Simulation summary

PBEsol ΔSCF on r2SCAN+rVV10 geometries run on bare Mo(110) slab, surface Mo atom (bonded to 10 Mo, and to F and W of the adsorbate; level with the adsorbate-free surface's top heavy atom; one of 2 alike) beside the adsorbed product of the step WF6 → WF5* + F*, coverage 0.89 per nm² (remark: its lab check passed, but had no case like this; the product may have lower forms) finished: core-level Mo 3d5/2 binding energy (from the Fermi level, calibrated to one measured line) = 227.82 eV, core-level Mo 3d5/2 binding-energy shift (relative to the substrate's own line) = -0.08 eV